Simulation summary

When W_Zn in rhombohedral IGZO (ZnInGaO4) [#160] (ordered structure, charge state +4, phonon-carrier scattering neglected, defect concentration 1×10²⁰ cm⁻³, directionally averaged) is calculated with HSE06 (partly with r2SCAN force constants) + T-matrix and Boltzmann transport (remark: the same calculation in r2SCAN missed its lab check on dopants that give free carriers; the defect's scattering is probably a little low; the real, disordered material conducts heat much less well), the lattice thermal conductivity at 300 K with defect scattering from force-constant changes only is 17.1 W/mK.